First-principles data

At the RPBE level, volume diffusion of Ge in fcc Ir (remark: the same calculation in r2SCAN missed its lab check) shows a Ge_Ir–V_Ir pair migration barrier of 2.06 eV.